We ran SevenNet-0 (machine-learned potential) on K₂CuGaCl₆ in Fm3̄m, #225 and found that its elastic stiffness coefficient c11 is 9.10 GPa, its elastic stiffness coefficient c12 is 49.29 GPa and its elastic stiffness coefficient c44 is 15.76 GPa. We ran MACE-MPA-0 (machine-learned potential) on CuAlC₂O₆ in R3̄, #148 and found that its elastic stiffness coefficient c11 is 230.9 GPa, its elastic stiffness coefficient c12 is 76.71 GPa, its elastic stiffness coefficient c13 is 51.50 GPa, its elastic stiffness coefficient c33 is 109.3 GPa and its elastic stiffness coefficient c44 is 1.15 GPa. When WAl in P4/mmm is calculated with MACE-MPA-0 (machine-learned potential) (remark: doubtful: the cell is unstable against strain in DFT), the elastic stiffness coefficient c11 is 413.7 GPa, the elastic stiffness coefficient c12 is 222.2 GPa, the elastic stiffness coefficient c13 is 142.4 GPa, the elastic stiffness coefficient c33 is 288.2 GPa and the elastic stiffness coefficient c44 is 57.02 GPa. We ran PW91 on fluorite HfH₂ (remark: doubtful: the cell is unstable against strain in DFT) and found that its elastic stiffness coefficient c11 is 88.42 GPa, its elastic stiffness coefficient c12 is 177.2 GPa and its elastic stiffness coefficient c44 is -47.39 GPa.